formula; system; method; remark; result
amorphous InZnO_x (In/Zn = 1/5); "Zn atom (bonded to 3 O and 1 H; to 3 O without the defect; 1.70 Å from the defect) at an O vacancy with one H 2.2 Å away (charge -1; as H on metal; the missing O was bonded to 4 Zn; the metals nearest to the vacant site are Zn at 1.6 Å, Zn at 1.6 Å, Zn at 1.9 Å, Zn at 2.3 Å and Zn at 3.4 Å)"; LAK on r²SCAN geometries; "such values missed their lab check; a learned potential made the glass; it may ionize in a larger cell; metals trap two of the electrons, and in HSE06 such forms are almost never as stable as charge +1"; C_Q(⁶⁷Zn) 34.2 MHz
amorphous GaZnO_x (Ga/Zn = 1/2); "Zn atom (neighbours O at 1.96, 1.97, 2.02 and 2.06 Å; nearest metal Zn at 2.86 Å; 3.05 Å from the defect) at interstitial H (charge +1; as a hydroxyl; nearest metals Zn at 2.3 Å, Zn at 2.4 Å, Ga at 2.6 Å, Zn at 2.7 Å and Zn at 3.1 Å)"; LAK on r²SCAN geometries; "such values missed their lab check; a learned potential made the glass; includes a lasting rearrangement of the glass"; "C_Q(⁶⁷Zn) -15.9 MHz; electric-field-gradient (EFG) asymmetry η 0.66"
amorphous GaZnO_x (Ga/Zn = 1/1); "Zn atom (bonded to 4 O; 3.50 Å from the defect) at interstitial H (charge +1; as a hydroxyl; nearest metals Zn at 2.4 Å, Zn at 2.4 Å, Zn at 2.4 Å, Zn at 2.7 Å and Ga at 2.7 Å)"; DFT-r2SCAN; "such values missed their lab check; a learned potential made the glass; the sign means little, as η is near 1"; "C_Q(⁶⁷Zn) -14.9 MHz; electric-field-gradient (EFG) asymmetry η 0.90"
amorphous InZnO_x (In/Zn = 1/2); "Zn atom (bonded to 5 O; 3.68 Å from the defect) at an O vacancy with one H 2.9 Å away (charge -1; as H on metal; the missing O was bonded to 1 In and 3 Zn; the metals nearest to the vacant site are Zn at 1.5 Å, Zn at 1.6 Å, Zn at 1.9 Å, In at 2.7 Å and In at 2.9 Å)"; DFT-r2SCAN; "such values missed their lab check; a learned potential made the glass; metals trap two of the electrons, and in HSE06 such forms are almost never as stable as charge +1"; "C_Q(⁶⁷Zn) 17.1 MHz; electric-field-gradient (EFG) asymmetry η 0.64"